Computed values

NH3 adsorbed on Ru(0001) precovered with 0.6 cymene per nm², 1.59 nm² cell, cymene: p-cymene by optB88-vdW//rev-vdW-DF2 (remark: the same calculation in rev-vdW-DF2 missed its lab check on clean surfaces) -> energy of adsorption (negative = exothermic) -1.02 eV